First-principles data

Formula, Symmetry, Case, Method, Remark, Result
SrMg5S6, "C2/m, monoclinic", -, PET-OMAD-S (machine-learned potential), -, enthalpy of formation -1.57 eV atom⁻¹
ordered Sc0.75In0.25N, "Pmmn, orthorhombic", "(010) facet, 11.3 Å film", DFT (r2SCAN), -, IP 3.95 eV
In5N2As2Sb, "R3m, rhombohedral", "(11-20) facet, 8.0 Å film", hybrid DFT (HSE06), -, CBM depth below vacuum 4.41 eV
Ca2OPo, "P4/nmm, tetragonal", -, DFT (r2SCAN), -, atomic volume 24.0 Å³ per atom
MgFe6P4, "P-6m2, hexagonal", "neutral vacancy on the Fe sublattice (V_Fe) (4-fold site), 33-atom cell", SG4, "doubtful: the average over energy may be far from the value at the Fermi level itself, and can even change the other way", D(E) averaged from about 0.4 eV below to about 0.4 eV above EF 0.999 states/eV per atom
Ba2Ag3GaAl4, P-4m2, -, r2SCAN+D3(BJ)+SOC, -, D(E) averaged from about 0.4 eV below to about 0.4 eV above EF 0.531 states/eV per atom
C4A3, "I-43m, cubic", "Na-for-Al substitution (Na_Al), 1 in 12", DFT-PBEsol, -, calculated largest eigenvalue gap in the neighborhood of the Fermi level 3.730 eV; calculated energy gap between occupied and unoccupied states 0.000 eV
BaSrZr2As4O16, C2/m, -, DFT (r2SCAN), -, enthalpy of formation -2.41 eV atom⁻¹
iron disilicide, "Cmce, orthorhombic", "Cl-for-Si substitution (Cl_Si) (site 1 of 2), 1 in 16", r2SCAN+rVV10, -, total magnetization of the cell 1 μ_B; largest on-site spin moment 0.685 μ_B
ZnHg4SeTe4, "P1, triclinic", -, vdW-DF-cx, doubtful: it includes the strain energy of another functional's geometry, enthalpy of formation -0.16 eV atom⁻¹
pyrite-type GeN2, -, -, DFT (r2SCAN), -, calculated largest eigenvalue gap in the neighborhood of the Fermi level 2.972 eV; calculated energy gap between occupied and unoccupied states 2.972 eV
Ca2Pd3, "P4/mbm, tetragonal", "(100) facet, 10.5 Å film", r2SCAN+SOC, -, work function Φ 3.05 eV
HgZn3Se3Te, P3m1, "neutral Se vacancy (site 3 of 3), 32-atom cell", HISS, -, calculated largest eigenvalue gap in the neighborhood of the Fermi level 0.634 eV; calculated energy gap between occupied and unoccupied states 0.634 eV
Al2SbBi, I-42d, "(110) surface, 13.3 Å film", DFT-PBEsol, -, specific surface energy 0.55 J m-2
Y2Sc2GeBiTe2, "P2/m, monoclinic", -, DFT-PBEsol, -, enthalpy of formation -1.09 eV atom⁻¹
Nb3Ge2, P4/mbm, "(100) surface, 6.8 Å film", r2SCAN+D3(BJ), -, specific surface energy 2.70 J m-2